First-principles data

F- and NH-bearing amorphous Si3N4, restructured, with 1.7 HF/nm² adsorbed, in-plane supercell area: 1.16 nm2 / r2SCAN+rVV10 (remark: a rebuilt layer, which a real surface needn't reach; from a provisional projection; one patch of a glass that a learned potential made) / arithmetic mean of the H-N ICOHP over added H atoms bonded to 1 N: -8.99 eV / mean H-N bond order (ICOBI) for added H bonded to 1 N: 0.86